1. B20 PtAl (P213), Pb substituting for Al, 1 in 16: PET-OMAD-S (machine-learned potential) substitution energy E<sub>sub</sub> 3.11 eV
2. Bi<sub>3</sub>SbSe<sub>3</sub>Te<sub>3</sub>, tin at the bismuth position (site 1 of 3) in a sheet, 1 in 6: SevenNet-l3i5 (machine-learned potential) substitution energy E<sub>sub</sub> -0.03 eV
3. AlN, phosphorus at the nitrogen position, 1 in 18: DFT (PBE) substitution energy E<sub>sub</sub> 3.95 eV
4. Pb<sub>2</sub>CSe<sub>2</sub> (No. 119), nitrogen at the carbon position, 1 in 5: PBE+D3(BJ) substitution energy E<sub>sub</sub> -1.27 eV
5. ordered Hf<sub>0.75</sub>Zr<sub>0.25</sub>N (No. 221), oxygen at the nitrogen position (next to 4 Hf and 2 Zr), 1 in 16: r2SCAN meta-GGA (remark: doubtful) substitution energy E<sub>sub</sub> -1.13 eV
6. CrNiAs (P-62m), Ga substituting for As (next to 3 Cr and 6 Ni), 1 in 9: MACE-MPA-0 (machine-learned potential) substitution energy E<sub>sub</sub> 0.29 eV
7. Na<sub>2</sub>BaSi<sub>4</sub> (No. 46), magnesium at the sodium position (13-fold site), 1 in 8: DFT (PBE) substitution energy E<sub>sub</sub> 1.01 eV
8. L21 CrCo<sub>2</sub>Si, manganese at the chromium position, 1 in 8: DFT (PBEsol) substitution energy E<sub>sub</sub> -0.53 eV
9. Na<sub>9</sub>Sb<sub>2</sub>P (No. 12), sulfur at the antimony position, 1 in 4: DFT (PBEsol) substitution energy E<sub>sub</sub> -0.39 eV
10. Ti2Ta2Si3Ge (Pm), In substituting for Ge, 1 in 4: r2SCAN meta-GGA substitution energy E<sub>sub</sub> 0.85 eV
11. MoSSe (No. 187), arsenic at the selenium position, 1 in 8: rVV10 substitution energy E<sub>sub</sub> 1.46 eV
12. ordered Hf<sub>0.5</sub>Ti<sub>0.5</sub>O<sub>2</sub> (No. 51), niobium at the titanium position, 1 in 4: MACE-MPA-0 (machine-learned potential) substitution energy E<sub>sub</sub> 1.47 eV